Relaxed structures from a DFT study of Ta on Si's site at the perfect screw dislocation in SiC (F-43m)

They can include metastable forms and reference structures, such as a clean host or a free molecule. Learned potentials proposed many of the starting structures, and made any amorphous part.

The defect in the dipole's cell (C288Si287Ta, charge -1), relaxed in r2SCAN:
576
Lattice="16.3671 -15.1168 1.5399 15.8743 15.1168 -1.5401 0 0 12.3218" pbc="T T T"
Si 23.152 7.871 -0.741
C 10.641 7.188 -0.571
C 21.359 7.276 -0.584
Si 10.643 5.304 -0.522
Si 12.423 7.828 -0.463
Si 19.552 10.424 -0.455
C 14.235 4.706 -0.385
C 19.579 4.76 -0.437
Si 16.01 5.355 -0.378
C 16.001 7.242 -0.409
Si 17.779 7.889 -0.436
C 12.421 9.713 -0.432
C 17.771 9.778 -0.393
Si 14.195 10.363 -0.361
Si 14.262 2.819 -0.277
C 14.18 12.249 -0.246
Si 15.94 12.908 -0.216
C 10.922 -0.394 0.046
Si 31.338 0.303 0.03
Si 23.085 0.406 -0.04
C 15.88 14.794 -0.018
Si 4.423 0.367 0.072
Si 10.877 -2.282 0.295
Si 21.473 -2.17 0.304
C 4.374 2.248 0.3
Si 27.685 2.778 0.335
C 25.904 2.113 0.427
C 9.127 -2.99 0.525
Si 6.148 2.867 0.503
C 23.389 -5.359 0.644
Si 9.095 -4.818 0.604
C 6.144 4.753 0.58
Si 24.061 5.346 0.702
C 24.063 7.232 0.745
C 7.283 -5.362 0.846
Si 7.939 5.34 0.81
C 7.943 7.229 0.763
Si 25.18 -4.779 0.888
C 25.204 -2.885 0.87
C 22.259 4.78 0.927
Si 9.738 7.83 0.926
Si 22.256 2.918 1.002
Si 20.463 7.906 0.993
C 20.46 9.797 1.041
Si 5.423 -2.138 1.148
C 8.27 -0.461 1.122
C 9.804 2.144 1.07
C 11.552 4.683 1.063
Si 13.332 5.325 1.13
Si 18.684 5.381 1.112
C 13.323 7.212 1.094
C 18.679 7.269 1.087
Si 15.101 7.859 1.132
Si 11.521 10.344 1.095
C 3.651 -2.8 1.207
Si 26.964 -2.261 1.219
C 20.491 2.25 1.211
Si 11.576 2.794 1.173
C 16.909 4.735 1.172
C 15.092 9.745 1.171
Si 16.867 10.396 1.173
C 15.164 2.192 1.301
Si 16.93 2.846 1.278
C 16.841 12.282 1.289
Si 20.481 0.361 1.444
C 26.821 -0.388 1.492
C 18.746 -0.296 1.523
Si 9.948 0.265 1.46
Si 15.223 0.304 1.504
C 13.472 -0.353 1.552
C 5.318 -0.257 1.58
Si 1.753 0.338 1.555
Si 28.645 0.275 1.569
Si 13.516 -2.238 1.743
C 15.409 -12.926 1.756
Si 17.175 -12.27 1.776
C 17.069 -2.839 1.755
Si 18.828 -2.182 1.754
C 28.599 2.159 1.821
Si 3.476 2.874 1.842
C 17.152 -10.385 1.881
Si 13.573 -9.796 1.921
Si 18.927 -9.74 1.94
Si 15.343 -7.26 1.919
C 15.33 -5.375 1.879
Si 17.103 -4.725 1.873
C 11.753 -2.89 1.851
C 22.32 -2.835 1.914
C 11.791 -10.445 1.989
C 13.564 -7.909 1.958
C 18.918 -7.857 1.963
C 20.684 -5.342 2.001
Si 11.763 -4.773 1.958
Si 8.181 -2.249 2.012
Si 9.983 -7.285 2.126
Si 20.699 -7.221 2.057
C 9.984 -5.407 2.124
Si 22.472 -4.707 2.113
Si 6.998 0.444 2.108
C 7.054 2.308 2.096
Si 24.986 2.806 2.109
C 24.979 4.697 2.17
Si 23.156 7.879 2.339
Si 6.377 -4.695 2.449
C 8.859 4.698 2.423
C 26.107 -5.405 2.463
C 6.385 -2.794 2.543
Ta 24.211 -2.193 2.519
C 23.177 2.308 2.5
Si 8.86 2.805 2.491
Si 21.363 5.391 2.508
C 10.639 7.205 2.51
C 21.363 7.276 2.498
Si 23.125 0.442 2.564
C 19.583 4.76 2.645
Si 10.646 5.316 2.558
Si 12.422 7.837 2.616
Si 17.778 7.887 2.644
C 12.416 9.724 2.649
Si 19.55 10.419 2.625
C 27.887 -2.886 2.748
C 14.232 4.701 2.695
Si 16.008 5.352 2.702
C 16 7.24 2.671
C 17.77 9.775 2.686
Si 14.192 10.369 2.72
Si 2.73 -2.176 2.812
C 12.48 2.159 2.776
C 17.831 2.224 2.837
Si 14.255 2.812 2.804
Si 19.596 2.874 2.75
C 14.173 12.257 2.836
Si 29.648 -2.237 2.851
Si 15.936 12.911 2.867
C 21.42 -0.251 3.01
Si 12.534 0.276 3.041
Si 17.871 0.336 3.034
C 10.73 -0.377 3.131
C 29.594 -0.351 3.051
C 2.631 -0.293 3.062
C 16.125 -0.323 3.071
Si 31.347 0.307 3.09
Si 4.366 0.359 3.144
C 15.87 14.798 3.066
Si 26.057 0.29 3.191
C 18.077 -12.893 3.294
Si 14.501 -12.304 3.33
C 14.416 -2.868 3.298
Si 16.176 -2.209 3.263
C 14.476 -10.415 3.437
Si 16.254 -9.765 3.429
C 18.008 -5.344 3.441
Si 14.437 -4.753 3.412
C 19.737 -2.81 3.367
Si 10.834 -2.253 3.375
Si 21.486 -2.135 3.387
C 4.373 2.25 3.381
Si 27.705 2.808 3.427
C 19.829 -10.359 3.487
C 16.243 -7.878 3.46
Si 12.67 -7.285 3.515
Si 18.021 -7.231 3.486
C 12.664 -5.402 3.484
Si 19.787 -4.703 3.494
C 25.94 2.171 3.534
Si 10.895 -9.806 3.576
Si 21.609 -9.726 3.624
C 10.889 -7.924 3.621
C 21.608 -7.846 3.629
C 9.045 -2.82 3.601
Si 6.138 2.924 3.594
C 23.404 -5.353 3.727
Si 9.065 -4.743 3.681
C 24.386 -0.352 3.67
C 6.14 4.784 3.667
Si 23.4 -7.242 3.787
Si 24.059 5.342 3.782
C 7.946 7.235 3.846
C 24.062 7.23 3.822
C 7.279 -5.345 3.927
Si 7.944 5.348 3.892
Si 25.219 -4.794 3.981
C 22.265 4.755 4.014
Si 9.741 7.83 4.022
C 25.337 -2.964 4.13
Si 22.27 2.869 4.1
C 11.547 4.673 4.142
Si 20.459 7.904 4.072
C 20.453 9.79 4.122
Si 5.424 -2.159 4.226
C 9.785 2.117 4.173
Si 13.329 5.321 4.21
Si 18.683 5.38 4.192
C 13.322 7.21 4.172
C 18.677 7.266 4.167
Si 15.101 7.858 4.211
C 15.093 9.746 4.25
Si 11.524 10.343 4.189
C 3.651 -2.811 4.285
Si 27.042 -2.26 4.33
C 20.496 2.249 4.295
Si 11.566 2.779 4.26
C 16.908 4.734 4.251
Si 16.869 10.398 4.252
C 15.163 2.192 4.378
Si 16.929 2.847 4.356
C 16.844 12.285 4.368
Si 20.538 0.369 4.526
C 13.469 -0.356 4.6
C 27.054 -0.372 4.584
C 5.259 -0.291 4.636
C 18.778 -0.288 4.604
Si 1.752 0.339 4.646
Si 15.219 0.303 4.566
Si 28.747 0.29 4.649
Si 6.979 0.417 4.622
Si 9.902 0.24 4.718
C 15.412 -12.923 4.833
C 17.079 -2.833 4.842
Si 13.512 -2.241 4.811
Si 17.178 -12.268 4.854
C 11.749 -2.896 4.908
Si 18.842 -2.172 4.852
C 28.628 2.173 4.902
Si 3.476 2.876 4.926
C 17.157 -10.381 4.96
Si 13.581 -9.785 5.004
Si 18.932 -9.735 5.019
C 13.57 -7.9 5.041
C 18.926 -7.849 5.043
Si 15.347 -7.254 5.001
C 15.336 -5.37 4.963
Si 11.762 -4.777 5.027
Si 17.11 -4.72 4.957
C 11.804 -10.424 5.074
Si 20.71 -7.212 5.134
C 20.704 -5.323 5.079
C 22.516 -2.807 5.052
Si 9.982 -7.287 5.189
C 9.982 -5.408 5.174
Si 22.496 -4.704 5.195
C 7.043 2.24 5.154
Si 24.966 2.806 5.197
Si 8.174 -2.3 5.268
C 24.409 -0.433 5.28
C 24.972 4.699 5.255
Si 23.153 7.872 5.419
Si 6.366 -4.709 5.538
Si 24.333 -2.277 5.506
C 8.85 4.69 5.501
C 26.111 -5.408 5.576
C 6.366 -2.822 5.646
C 8.262 -0.47 5.607
C 23.167 2.25 5.615
Si 8.84 2.797 5.569
Si 10.644 5.303 5.637
Si 21.359 5.396 5.58
C 10.644 7.186 5.589
C 21.36 7.275 5.575
C 19.581 4.759 5.724
Si 12.424 7.829 5.697
Si 17.78 7.89 5.724
C 12.425 9.713 5.73
Si 19.552 10.424 5.706
Si 19.594 2.874 5.829
C 14.236 4.706 5.775
Si 16.01 5.355 5.782
C 16.001 7.242 5.751
C 17.772 9.778 5.767
Si 14.197 10.364 5.801
C 27.905 -2.891 5.866
Si 2.736 -2.171 5.892
C 12.498 2.162 5.857
C 17.827 2.224 5.916
Si 14.262 2.819 5.884
C 14.187 12.25 5.921
Si 15.944 12.909 5.948
Si 29.655 -2.236 5.952
C 2.662 -0.287 6.147
C 16.11 -0.321 6.147
C 21.382 -0.286 6.114
Si 12.616 0.276 6.118
Si 17.866 0.337 6.105
Si 26.04 0.262 6.089
C 15.884 14.796 6.144
C 10.921 -0.394 6.206
C 29.602 -0.35 6.164
Si 31.349 0.309 6.19
Si 4.423 0.368 6.232
Si 23.093 0.439 6.198
Si 16.171 -2.207 6.343
C 18.076 -12.891 6.376
Si 14.516 -12.291 6.412
C 14.407 -2.863 6.378
C 19.777 -2.809 6.446
C 14.487 -10.406 6.517
Si 16.261 -9.758 6.51
C 16.249 -7.873 6.54
C 18.018 -5.341 6.521
Si 14.434 -4.748 6.492
Si 10.876 -2.282 6.455
Si 21.553 -2.151 6.487
C 4.375 2.249 6.46
Si 27.694 2.792 6.5
C 19.83 -10.356 6.569
Si 12.667 -7.279 6.596
Si 18.028 -7.227 6.566
C 12.657 -5.394 6.565
Si 19.797 -4.696 6.576
C 25.915 2.134 6.599
Si 10.89 -9.799 6.657
Si 21.609 -9.718 6.715
C 10.881 -7.91 6.702
C 21.61 -7.836 6.714
C 9.126 -2.99 6.686
Si 6.149 2.868 6.664
C 6.144 4.754 6.74
C 23.404 -5.341 6.812
Si 9.095 -4.818 6.765
Si 23.404 -7.234 6.868
Si 24.062 5.351 6.865
C 7.944 7.228 6.924
C 24.064 7.236 6.907
C 7.283 -5.362 7.007
Si 7.939 5.339 6.97
Si 25.193 -4.745 7.066
C 22.258 4.791 7.091
Si 9.74 7.823 7.083
C 25.182 -2.826 7.161
C 9.804 2.143 7.231
Si 22.257 2.933 7.171
C 11.553 4.68 7.222
C 18.679 7.269 7.247
Si 20.463 7.907 7.153
C 20.46 9.797 7.201
Si 5.423 -2.138 7.308
C 8.27 -0.461 7.282
Si 11.576 2.793 7.333
C 16.908 4.735 7.332
Si 13.332 5.323 7.291
Si 18.684 5.382 7.272
C 13.324 7.21 7.255
Si 15.102 7.858 7.293
C 15.093 9.744 7.333
Si 11.522 10.339 7.255
Si 16.868 10.396 7.335
C 3.651 -2.8 7.367
Si 26.97 -2.252 7.389
C 20.493 2.251 7.374
Si 16.929 2.847 7.438
C 15.163 2.193 7.461
C 16.843 12.282 7.452
Si 9.948 0.265 7.62
Si 20.482 0.358 7.608
C 13.47 -0.352 7.712
C 26.868 -0.374 7.652
C 5.317 -0.258 7.741
C 18.747 -0.294 7.685
Si 1.755 0.339 7.717
Si 15.222 0.305 7.664
Si 28.665 0.282 7.725
C 15.416 -12.92 7.917
Si 17.18 -12.265 7.937
C 17.082 -2.835 7.915
Si 13.515 -2.237 7.903
Si 18.849 -2.178 7.924
C 17.158 -10.379 8.042
C 15.336 -5.371 8.04
Si 17.111 -4.72 8.034
C 11.752 -2.889 8.011
C 28.607 2.164 7.983
Si 3.477 2.874 8.003
Si 13.578 -9.79 8.082
Si 18.933 -9.733 8.101
C 13.568 -7.904 8.118
C 18.928 -7.846 8.124
Si 15.347 -7.256 8.08
Si 11.763 -4.772 8.119
C 11.797 -10.435 8.151
Si 20.71 -7.207 8.218
C 20.707 -5.317 8.164
C 22.506 -2.788 8.18
Si 8.181 -2.249 8.172
Si 9.984 -7.283 8.287
C 9.984 -5.405 8.286
Si 22.499 -4.693 8.288
Si 6.998 0.443 8.269
C 7.053 2.307 8.257
Si 24.982 2.812 8.275
C 24.98 4.701 8.333
Si 23.156 7.881 8.5
C 26.111 -5.416 8.623
Si 6.377 -4.695 8.61
C 8.858 4.695 8.583
C 6.385 -2.794 8.704
Si 24.302 -2.249 8.728
Si 23.105 0.457 8.663
C 23.173 2.322 8.674
Si 8.86 2.803 8.651
Si 10.646 5.31 8.717
Si 21.36 5.397 8.671
C 10.64 7.197 8.668
C 21.362 7.279 8.661
C 19.581 4.762 8.805
C 16 7.239 8.832
Si 12.422 7.832 8.776
Si 17.778 7.887 8.805
C 12.416 9.719 8.809
C 17.771 9.774 8.847
Si 19.55 10.418 8.786
C 27.884 -2.893 8.912
C 12.48 2.159 8.937
Si 19.594 2.876 8.911
C 14.231 4.701 8.856
Si 16.008 5.351 8.863
Si 14.192 10.366 8.881
Si 2.731 -2.177 8.974
Si 29.646 -2.239 9.015
C 17.828 2.225 8.997
Si 14.254 2.812 8.965
C 14.171 12.253 8.997
Si 15.934 12.909 9.029
C 29.597 -0.352 9.213
C 2.631 -0.294 9.225
C 16.122 -0.323 9.23
C 21.427 -0.254 9.174
Si 12.533 0.277 9.202
Si 17.868 0.338 9.193
C 15.866 14.795 9.23
C 10.729 -0.377 9.291
Si 26.069 0.267 9.311
Si 31.348 0.306 9.253
Si 4.366 0.358 9.306
Si 16.174 -2.209 9.419
C 18.078 -12.892 9.455
Si 14.506 -12.3 9.491
C 14.414 -2.868 9.456
C 19.761 -2.802 9.525
Si 10.834 -2.253 9.536
C 4.372 2.248 9.542
C 14.48 -10.412 9.598
C 19.829 -10.359 9.648
Si 16.257 -9.762 9.59
C 16.246 -7.876 9.621
Si 18.025 -7.228 9.647
C 12.664 -5.401 9.644
C 18.013 -5.341 9.601
Si 14.437 -4.752 9.571
Si 21.531 -2.138 9.576
C 24.386 -0.458 9.633
Si 27.698 2.796 9.587
Si 10.895 -9.804 9.737
Si 12.67 -7.284 9.676
Si 19.792 -4.693 9.657
C 25.927 2.145 9.692
Si 21.608 -9.728 9.785
C 10.889 -7.923 9.782
C 21.607 -7.848 9.791
Si 9.065 -4.742 9.842
C 9.044 -2.819 9.762
Si 6.137 2.921 9.754
C 6.138 4.78 9.828
Si 23.399 -7.249 9.947
C 23.403 -5.365 9.892
Si 24.056 5.342 9.944
C 7.943 7.227 10.006
C 24.061 7.231 9.984
C 7.279 -5.344 10.089
Si 25.215 -4.826 10.136
Si 7.941 5.342 10.053
C 25.247 -2.996 10.198
C 22.26 4.76 10.178
Si 9.74 7.817 10.177
Si 20.458 7.906 10.235
C 9.784 2.116 10.334
Si 22.264 2.874 10.258
C 11.546 4.672 10.304
C 13.321 7.209 10.334
C 18.677 7.267 10.329
C 20.453 9.79 10.284
Si 11.518 10.331 10.346
C 3.652 -2.811 10.446
Si 5.425 -2.159 10.387
Si 11.566 2.778 10.422
C 16.907 4.734 10.412
Si 13.329 5.32 10.371
Si 18.682 5.381 10.353
Si 15.101 7.857 10.372
C 15.093 9.744 10.411
Si 16.868 10.396 10.414
Si 26.996 -2.286 10.462
C 15.162 2.192 10.539
C 20.491 2.252 10.454
Si 16.928 2.847 10.517
C 16.844 12.284 10.528
C 27.038 -0.397 10.726
Si 15.218 0.303 10.726
Si 20.532 0.37 10.679
C 13.469 -0.356 10.76
C 5.26 -0.292 10.798
C 18.772 -0.288 10.761
Si 1.749 0.337 10.809
Si 28.735 0.275 10.806
Si 6.979 0.416 10.784
Si 9.902 0.24 10.879
C 15.413 -12.924 10.995
Si 17.178 -12.269 11.016
C 17.068 -2.834 10.992
Si 13.511 -2.242 10.971
Si 18.829 -2.176 10.997
C 17.155 -10.384 11.121
C 15.332 -5.372 11.122
Si 17.105 -4.721 11.115
C 11.748 -2.897 11.068
C 28.62 2.16 11.061
Si 3.474 2.872 11.087
C 11.799 -10.433 11.235
Si 13.578 -9.79 11.165
Si 18.93 -9.738 11.181
C 13.567 -7.904 11.201
C 18.922 -7.854 11.204
Si 15.345 -7.257 11.161
C 20.693 -5.334 11.242
Si 11.761 -4.778 11.187
C 22.467 -2.826 11.231
Si 9.981 -7.288 11.35
Si 20.704 -7.219 11.297
C 9.981 -5.409 11.335
C 24.376 -0.481 11.308
C 7.042 2.239 11.315
Si 22.478 -4.716 11.358
Si 8.174 -2.3 11.43
Si 24.96 2.796 11.351
C 24.968 4.691 11.413
Si 24.277 -2.317 11.599
C 26.107 -5.428 11.724
Si 6.366 -4.709 11.699
Si 8.84 2.797 11.731
C 8.85 4.69 11.663
Si 21.358 5.396 11.742
C 6.367 -2.822 11.807
C 8.263 -0.471 11.768
C 23.162 2.234 11.767
C 27.881 -2.901 12.007
C 12.498 2.162 12.019
Si 19.591 2.875 11.988
Si 2.735 -2.171 12.053
Si 29.641 -2.244 12.104
C 17.825 2.224 12.077
Si 26.009 0.232 12.215
C 29.585 -0.358 12.326
C 2.661 -0.288 12.308
C 16.108 -0.322 12.308
C 21.368 -0.294 12.27
Si 12.617 0.276 12.28
Si 17.864 0.336 12.264
C 18.074 -12.894 12.537
C 14.404 -2.865 12.537
Si 16.167 -2.209 12.499
Si 14.509 -12.299 12.572
C 19.719 -2.819 12.584
C 14.481 -10.413 12.678
C 19.827 -10.361 12.73
Si 16.255 -9.764 12.671
C 16.243 -7.88 12.701
Si 18.02 -7.234 12.727
C 12.655 -5.397 12.725
C 18.004 -5.35 12.681
Si 14.431 -4.751 12.652
Si 19.778 -4.705 12.734
Si 10.886 -9.806 12.817
Si 12.664 -7.283 12.757
Si 21.606 -9.724 12.876
C 10.879 -7.915 12.862
C 21.603 -7.846 12.876
Si 23.396 -7.246 13.028
